First-principles data

[r2SCAN meta-GGA] Ag4Al3Sr2Zn (space group No. 115): resistivity × MFP, worst axis = 18.9 ×10⁻¹⁶ Ω m²
[r2SCAN meta-GGA] Ca2PdInO6 (space group P21/c): resistivity × MFP, worst axis = 52.9 ×10⁻¹⁶ Ω m², transport spin polarisation = -94 %
[r2SCAN meta-GGA] Ag2BaMg10 (space group No. 69): resistivity × MFP, worst axis = 18.0 ×10⁻¹⁶ Ω m²
[r2SCAN meta-GGA] Fe4Ge6Sc (space group No. 42): resistivity × MFP, worst axis = 371 ×10⁻¹⁶ Ω m²